GGA-PBEsol predicts that Al1 Ba1 Pd2 (Pmmn, no. 59) has a min. optical phonon freq. at Γ (imag. as negative) of 57.89 1/cm, a dimensionless electron–phonon coupling λel-ph of 0.235 and an electron mean free path at 300 K of 12.31 nm.